First-principles data

Formula; Space group; Functional; Result
Ni3Mn2La; P6/mmm, hexagonal; DFT-r2SCAN; "EFG Vzz (La) 4.44 ×10²¹ V/m²; asymmetry parameter of the electric field gradient at La 0.00; magnitude of the La quadrupole coupling constant 22.1 MHz; frequency of the uppermost La NQR line 4.74 MHz; EFG Vzz (Mn) -4.54 ×10²¹ V/m²; asymmetry parameter of the electric field gradient at Mn 0.00"
GaAu2CuSc4; R-3m, rhombohedral; DFT-r2SCAN; "partial DOS of Sc 3d states at EF per eV and Sc atom 0.76; partial DOS of Cu 3d states at EF per eV and Cu atom 0.089; partial DOS of Au 5d states at EF per eV and Au atom 0.11; partial DOS of Ga 4s states at EF per eV and Ga atom 0.026; partial DOS of Ga 4p states at EF per eV and Ga atom 0.31"
Au2ScY; P4/mmm, tetragonal; DFT-r2SCAN; "4d-projected electron count per Y site in the occupied bands 2.2; Y 4d-band center vs. EF (occupied states) -2.51 eV; 3d-projected electron count per Sc site in the occupied bands 1.9; Sc 3d-band center vs. EF (occupied states) -2.44 eV; 5d-projected electron count per Au site in the occupied bands 9.6; Au 5d-band center vs. EF (occupied states) -5.10 eV"
Pd6Li5Ge; Cmmm, orthorhombic; DFT-r2SCAN; "colour parameter L* 83; CIELAB a* 0.00; b* (CIELAB color) 4; CIELAB chroma 4"